formula, space group, system, theory, remark, result
indium gallium phosphide (InGa2P3), I-4m2, "+2.4% (001) biaxial strain, out-of-plane dimension fixed", PET-OMat-S (machine-learned potential), -, strain-induced change in total energy 11.86 meV atom⁻¹; average in-plane stress (tensile positive) 3.334 GPa
GaB3Sb2As2, Cm, uniaxial strain ε = +1% along [010], PET-OMAD-S (machine-learned potential), -, strain-induced change in total energy 0.838 meV atom⁻¹; uniaxial stress σ (positive in tension) 1.427 GPa
potassium barium bismuth oxide (KBa2BiO5), Immm, -1% (010) biaxial strain, r²SCAN, -, strain-induced change in total energy 2.037 meV atom⁻¹; average in-plane stress (tensile positive) -1.752 GPa
ordered Cd0.5Hg0.25Zn0.25Se, Cm, -1.6% (001) biaxial strain, Stillinger-Weber (force field), -, strain-induced change in total energy 4.184 meV atom⁻¹; average in-plane stress (tensile positive) -1.594 GPa
Cs2NaRhF6, Fm-3m, +3% biaxial strain in the (001) plane, GGA-PBEsol, -, strain-induced change in total energy 5.557 meV atom⁻¹; average in-plane stress (tensile positive) 1.685 GPa
ordered Cd0.6Hg0.4Se, R3m, -0.5% (10-10) biaxial strain, r²SCAN, -, strain-induced change in total energy 0.299 meV atom⁻¹; average in-plane stress (tensile positive) -0.332 GPa
ordered Cd0.75Zn0.25Se0.75Te0.25, Pm, -1.6% (010) biaxial strain, Stillinger-Weber (force field), -, strain-induced change in total energy 4.743 meV atom⁻¹; average in-plane stress (tensile positive) -1.718 GPa
Bi2OS2, P4/nmm, "+3% (110) biaxial strain, out-of-plane dimension fixed", rVV10, -, strain-induced change in total energy 18.05 meV atom⁻¹; average in-plane stress (tensile positive) 3.864 GPa
SnSSe, I41md, "+1.5% uniaxial strain along [110], other dimensions held", PET-MAD-S 1.6 (machine-learned potential), -, strain-induced change in total energy 1.069 meV atom⁻¹; uniaxial stress σ (positive in tension) 0.917 GPa
GeSe2 (germanium diselenide), I-42d, -1.5% (110) biaxial strain, r²SCAN, -, strain-induced change in total energy 1.559 meV atom⁻¹; average in-plane stress (tensile positive) -0.594 GPa
ordered ZnS0.5Te0.5, R3m, applied [0001]–[1-100] shear of +5.4%, r²SCAN, -, strain-induced change in total energy 5.580 meV atom⁻¹; τ 1.400 GPa
barium lutetium oxide (Ba3Lu4O9), R3, -2.4% (10-10) biaxial strain, MACE-MPA-0 (machine-learned potential), -, strain-induced change in total energy 12.80 meV atom⁻¹; average in-plane stress (tensile positive) -5.340 GPa
pyrochlore lutetium titanate, Fd-3m, -0.5% (001) biaxial strain, GGA-PBEsol, -, strain-induced change in total energy 0.715 meV atom⁻¹; average in-plane stress (tensile positive) -2.053 GPa
Y-Fe-Ru-Ni compound Y4FeRuNi2, I4/mmm, -0.75% (110) biaxial strain, PET-OMat-S (machine-learned potential), -, strain-induced change in total energy 1.074 meV atom⁻¹; average in-plane stress (tensile positive) -1.220 GPa
4H-zinc sulphide, -, applied [1-100]–[11-20] shear of +2.25%, vdW-DF3-opt1, -, strain-induced change in total energy 1.038 meV atom⁻¹; τ 0.738 GPa
Al5C3N, P6_3mc, "+3% (10-10) biaxial strain, out-of-plane dimension fixed", r²SCAN, -, strain-induced change in total energy 25.73 meV atom⁻¹; average in-plane stress (tensile positive) 11.41 GPa
AlNbO4 (aluminum niobate), Pnc2, "ε = +2.4% along [100], all other strain components zero", SevenNet-0 (machine-learned potential), -, strain-induced change in total energy 6.234 meV atom⁻¹; uniaxial stress σ (positive in tension) 7.866 GPa
ordered Ge0.25Si0.75, P-4m2, "ε = +2.4% along [100], all other strain components zero", PET-MAD-S 1.6 (machine-learned potential), -, strain-induced change in total energy 5.506 meV atom⁻¹; uniaxial stress σ (positive in tension) 3.534 GPa
YFI2, P63/mmc, -3% biaxial strain in the (11-20) plane, vdW-DF, -, strain-induced change in total energy 8.303 meV atom⁻¹; average in-plane stress (tensile positive) -1.588 GPa
CsNaSeF6, P312, +2% (0001) biaxial strain, GGA-PBEsol, -, strain-induced change in total energy 1.828 meV atom⁻¹; average in-plane stress (tensile positive) 0.712 GPa
GeSi3C3Sn, Cm, +0.5% (010) biaxial strain, GGA-PBEsol, -, strain-induced change in total energy 0.659 meV atom⁻¹; average in-plane stress (tensile positive) 1.627 GPa
ordered Hg0.5Zn0.5S0.5Te0.5, I2_12_12_1, uniaxial strain ε = +1.5% along [001], LDA, -, strain-induced change in total energy 0.665 meV atom⁻¹; uniaxial stress σ (positive in tension) 0.563 GPa
Mg6NiPtPd4, I4/mmm, +1.6% uniaxial strain along [001], MACE-MPA-0 (machine-learned potential), doubtful: it relaxed to a cell whose proportions differ from the given one's by over 8%, strain-induced change in total energy 0.399 meV atom⁻¹; uniaxial stress σ (positive in tension) 0.480 GPa
BaGeAs2O8, C2/m, -1% (001) biaxial strain, rMS-RPBEl, -, strain-induced change in total energy 2.058 meV atom⁻¹; average in-plane stress (tensile positive) -1.689 GPa
ruthenium nickel silicide (RuNi3Si8), Pm-3m, +1.6% (001) biaxial strain, GGA-PBEsol, doubtful, strain-induced change in total energy 2.856 meV atom⁻¹
GaAl4N5, I4/m, +0.5% uniaxial strain along [001], PET-OMAD-S (machine-learned potential), -, strain-induced change in total energy 0.228 meV atom⁻¹; uniaxial stress σ (positive in tension) 1.631 GPa
Bi4Sb2S3, P-3m1, +2.25% (0001) biaxial strain, rVV10, -, strain-induced change in total energy 7.781 meV atom⁻¹; average in-plane stress (tensile positive) 1.819 GPa
rhombohedral arsenic tritelluride, -, uniaxial strain ε = -3% along [0001], r2SCAN+D3(BJ), -, strain-induced change in total energy 2.331 meV atom⁻¹; uniaxial stress σ (positive in tension) -0.915 GPa
6H-SiC, P63mc, +2.4% biaxial strain in the (0001) plane, WC, -, strain-induced change in total energy 20.83 meV atom⁻¹; average in-plane stress (tensile positive) 12.92 GPa
Ca3AlGa2Si2NbO14, C2, uniaxial strain ε = +1% along [100], r²SCAN, -, strain-induced change in total energy 0.446 meV atom⁻¹; uniaxial stress σ (positive in tension) 1.182 GPa
InAl5AsSb5, P3m1, +3% biaxial strain in the (11-20) plane, r²SCAN, -, strain-induced change in total energy 18.61 meV atom⁻¹; average in-plane stress (tensile positive) 3.286 GPa
ordered Cd0.25Hg0.5Zn0.25Te, P-4m2, "+2% (110) biaxial strain, out-of-plane dimension fixed", r2SCAN+rVV10+SOC, -, strain-induced change in total energy 7.538 meV atom⁻¹; average in-plane stress (tensile positive) 1.748 GPa